Computed values

BaLuAgTeS2 in P2_1/m
functional: r²SCAN+rVV10
Ag–S nearest-neighbor distance: 2.58 Å
Lu–S nearest-neighbor distance: 2.63 Å
Ag–Te nearest-neighbor distance: 2.83 Å
Ba–S nearest-neighbor distance: 3.16 Å

Sc4Zr3O12 (scandium zirconate) in P-1
functional: r²SCAN
Sc–O nearest-neighbor distance: 2.05 Å
Zr–O nearest-neighbor distance: 2.05 Å